Calculations on tetragonal Zn4BeS5 (I-4) with DFT-r2SCAN yield a bulk modulus of 82 GPa.
With r2SCAN+rVV10, we obtain for rhombohedral Bi2TeSe2 (R3m) a shear modulus of 20 GPa and a Young's modulus of 49 GPa.